Computed values

| compound | space group | case | method | remark | result |
|---|---|---|---|---|---|
| CoO | Cmc21 | - | DFT (r2SCAN) | doubtful: it relaxed to a cell whose proportions differ from the given one's by over 8% | net magnetization 0.00 μ_B/atom |
| Sb4AlN5 | R3m | constrained to the In4AlN5 lattice | DFT (r2SCAN) | - | DOS within ~0.2 eV of E_F 0.310 states/eV per atom |
| Sn2Cd2As3Sb | C2 | - | MS2 | doubtful: it includes the strain energy of another functional's geometry | formation energy -0.07 eV/atom |
| Rb4HCl2Br | P2/m | under uniaxial strain of +0.5% in the [100] direction | hybrid DFT (HSE06) | - | computed band gap 4.43 eV |
| AuLi5O4 | C2/m | - | DFT-PBEsol | - | lowest optical-branch frequency at the BZ center (negative for an imaginary mode) 174.9 cm⁻¹; average ε_∞ 3.842; long-wavelength refractive index n_∞ averaged over polarisation directions 1.960 |
| NiSbTe | Pmn21 | - | hybrid DFT (HSE06) | - | average volume per atom 21.6 A^3/atom |
| Ga2Te5 | I4/m | - | DFT-PBEsol | without LO-TO splitting | maximum zone-center phonon frequency (no LO-TO splitting) 227 cm⁻¹ |
| Mo2SnS5Se | Cm | ε_biax = -3% in the (001) plane | r2SCAN+rVV10 | - | computed band gap 0.00 eV |